DFT results

Formula; Space group; Functional; Result
tetragonal YCr₂Si₂C; P4/mmm, #123; r²SCAN; "density 5.20 g cm⁻³; E_coh 5.13 eV/atom; Fermi-level density of states 0.43 per eV per atom"
trigonal ZrNiSiH; P3m1, #156; GGA-PBEsol; intrinsic resistivity at 300 K 34.0 uOhm cm
orthorhombic Tl₂Ag₂SiSe₄; Ibam, #72; r²SCAN; calculated Eg^dir 1.69 eV
orthorhombic GaSCl; Pnnm, #58; vdW-DF3-opt2; magnetic moment per atom 0.00 μB/atom